When a sulfur interstitial in cadmium monosulfide in P63mc is calculated with r2SCAN+rVV10 with HSE06 band edges, the 0–0 transition energy for electron capture starting from charge state +1 is 1.57 eV, the relaxation energy for electron capture in charge state +1 is 0.44 eV, the average vibrational quantum for electron capture by a centre of charge +1 is 33 meV, the classical barrier for electron capture by multiphonon emission at a center of charge +1 is 0.73 eV, the luminescence peak if a centre of charge +1 captures an electron radiatively is 1.13 eV and the free-to-bound emission linewidth at 300 K (electron capture in charge state +1) is 0.38 eV.
When the K2NdP2S7 (1 0 -3) surface in P21/c (outermost layer a half-occupied layer of S, subsurface a half-occupied layer of K4S8, a half-occupied layer of S and P) is calculated with r2SCAN+rVV10, the outward displacement of the outermost S atoms relative to the slab centre is 0.11 angstrom.
We ran r2SCAN+rVV10 with HSE06 band edges on a scandium monovacancy in scandium(III) iodide in R-3 and found that its (−2/−3) charge transition level above the VBM is 1.91 eV and its (−2/−3) charge transition level below the CBM is 1.13 eV.
We ran r2SCAN+rVV10 on the As2Te2S (10-14) surface in R-3m (outermost layer As, subsurface Te, from the bulk band edges) and found that its ionization energy is 5.07 eV.
When a randomly mixed alloy of GaSeS (37.5% S) in P63/mmc is calculated with r2SCAN+rVV10, the avg. NN spacing (Ga–Se) is 2.45 angstrom and the avg. NN spacing (Ga–S) is 2.34 angstrom.
We ran DFT-r2SCAN on the Sc4AgGaAl2 (0001) surface in R-3m (outermost layer Ag, subsurface Sc and, on the other side, outermost layer Sc, subsurface Al) and found that its average surface energy of the two slab faces is 1.38 J m-2 and its directionally averaged mean tensile surface stress f is 0.4 N/m.
When an antimony dopant on a germanium site in La3CuGeSe7 in P63 is calculated with r2SCAN+rVV10 with HSE06 band edges, the luminescence band width at 300 K for capture of a hole by the defect with charge 0 is 0.30 eV.
When the BiSnBS4 (1 0 0) surface in P21 (outermost layer a half-occupied layer of S, subsurface B, from the bulk band edges) is calculated with r2SCAN+rVV10, the ionization energy is 5.84 eV.
When an oxygen dopant on a fluorine site in Ba3HfF10 in Cmcm (site 8g at 0.16 0.6 0.25, in the growth that favours it most) is calculated with r2SCAN with HSE06 band edges, the formation energy for E_F in the middle of the band gap is 1.44 eV.
When the (111) surface of NaAu2 in Fd-3m (ending in half a plane of Au over Na) is calculated with DFT-r2SCAN, the γ_surf is 0.76 J m-2.
We ran r2SCAN+rVV10 on the CaAl2Si2-type BaCd2As2 (10-11) surface (outermost layer Cd, subsurface As, from the bulk band edges) and found that its ionization energy is 3.81 eV.
When the ScCrF6 (1 0 0) surface in Fm-3m (outermost layer F, subsurface ScCrF4) is calculated with r2SCAN+U, the position of filled surface states above the valence band edge is 0.92 eV and the half the trace of the surface stress tensor (tensile positive) is 0.6 N/m.
We ran r2SCAN+rVV10 with HSE06 band edges on a selenium interstitial in Cd4TeSe3 in Pmm2 (in the growth that favours it most) (remark: further charges may be stable) and found that its defect formation energy at the valence band maximum (q = +2) is 1.32 eV, its defect formation energy at the valence band maximum (q = +1) is 1.65 eV, its defect formation energy at the valence band maximum (q = 0) is 1.94 eV and its defect formation energy at the valence band maximum (q = -1) is 4.08 eV.
When the Na2CuCrF7 (0 0 1) surface in Pnma (outermost layer 2 F, subsurface NaCr) is calculated with r2SCAN+U, the average surface energy of the two slab faces is 0.57 J m-2, the energy separation of unfilled surface states below the conduction-band bottom is 0.63 eV and the directionally averaged mean tensile surface stress f is 0.2 N/m.
When a neutral arsenic monovacancy in YZnAsO in P4/nmm (As-rich) is calculated with DFT-r2SCAN, the formation energy is 2.36 eV.
When the calcium tantalum aluminum silicate (10-10) surface in P321 (outermost layer O, subsurface Ca) is calculated with DFT-r2SCAN, the γ_surf is 1.15 J m-2.
We ran r2SCAN with HSE06 band edges on Mo on As's site in α-quartz-type GaAsO4 in P3121 (remark: further charges may be stable) and found that its (+1/−1) charge transition level above the VBM is 4.42 eV and its (+1/−1) charge transition level below the CBM is 0.98 eV.
When a magnesium dopant on a hafnium site complexed with an aluminum dopant on a hafnium site in hafnium zirconate in Pc (an ordered alloy) is calculated with DFT-HSE06, the binding energy E_b (Al_Hf (q = -1) + Mg_Hf (q = -2) -> (Al_Hf–Mg_Hf) (q = -3), energy released on pairing) is -0.07 eV.
We ran DFT-HSE06 on an aluminum monovacancy complexed with an yttrium dopant on an aluminum site in α-aluminum(III) oxide in R-3c (remark: the host may rearrange around Y_Al–v_Al(+3); Y_Al–v_Al can rearrange into a lower defect; another spin is within 0.1 eV) and found that its total magnetization for charge state q = +3 is 4 Bohr magnetons.
When the Sr2Pt4Ga3Al (1 0 1) surface in P-4m2 (outermost layer a half-occupied layer of Sr, subsurface PtAl) is calculated with DFT-r2SCAN, the WF is 2.94 eV.
When the (001) surface of BaNbF7 in P21/m (ending in F over F) is calculated with DFT-r2SCAN, the γ_surf is 0.39 J m-2.
When the Sc2PdCu (1 0 2) surface in P4/mmm (outermost layer Sc2PdCu, subsurface Sc2PdCu) is calculated with DFT-r2SCAN, the outward displacement of the outermost Sc atoms relative to the slab centre is 0.02 angstrom, the outward displacement of the outermost Cu atoms relative to the slab centre is -0.23 angstrom and the outward displacement of the outermost Pd atoms relative to the slab centre is -0.27 angstrom.
We ran DFT-r2SCAN on the Cs2LiVO4 (0 1 0) surface in Cmc21 (outermost layer Cs, subsurface Cs and O, from the bulk band edges) and found that its ionization energy is 4.21 eV.
We ran DFT-HSE06 on Si on As's site next to a vacancy of B in cubic BAs in F-43m and found that its binding energy E_b (Fermi energy at the valence band edge, energy released on pairing) is 1.05 eV, its binding energy E_b (Fermi energy at mid-gap, energy released on pairing) is 0.24 eV, its binding energy E_b (Fermi energy at the conduction band edge, energy released on pairing) is -0.85 eV and its binding energy E_b (neutral defects, energy released on pairing) is 1.05 eV.
We ran DFT-r2SCAN on the dibarium pyrophosphate (0 0 1) surface in Pnma (outermost layer Ba, subsurface 2 O) and found that its half the trace of the surface stress tensor (tensile positive) is 0.5 N/m.
We ran r2SCAN+rVV10 with HSE06 band edges on Sm on Cd's site in Cd2ZnTe3 in Cc (site 4a at 0 0.08 0, in the growth that favours it most) and found that its formation energy for E_F in the middle of the band gap is 1.30 eV.
We ran r2SCAN+U on the SrAg2MnV2O8 (1 0 -2) surface in C2/c (outermost layer O, subsurface O, O and V) and found that its outward displacement of the outermost O atoms relative to the slab centre is -0.40 angstrom.
When zinc-blende aluminum monophosphide is calculated with r2SCAN with HSE06 band edges, the p-type pinning level above the valence band edge is -0.06 eV and the n-type doping limit below the CBM is -1.05 eV.
When In on Cd's site in HgCd2O3 in R-3m is calculated with DD-RSH-CAM (remark: further charges may be stable), the (+1/0) charge transition level above the VBM is 1.97 eV and the (+1/0) charge transition level below the CBM is 0.02 eV.
We ran DFT-r2SCAN on the Rb2Pt3US6 (0 1 1) surface in Fmmm (outermost layer 2 S, subsurface RbS, from the bulk band edges) and found that its ionization energy is 4.73 eV.
When a lithium dopant on a magnesium site in MgCdTe2 in P-4m2 is calculated with r2SCAN+rVV10 with HSE06 band edges (remark: further charges may be stable), the (0/−1) charge transition level above the VBM is 0.41 eV and the (0/−1) charge transition level below the CBM is 1.96 eV.
We ran DFT-r2SCAN on manganese dissolved at low concentration in Chevrel-phase BaMo6S8 (remark: it replaces Ba) and found that its solution energy E_sol at solute saturation is 0.78 eV, its ΔV is -6.1 Å³ per solute atom and its impurity moment μ_imp is -4.2 Bohr magnetons.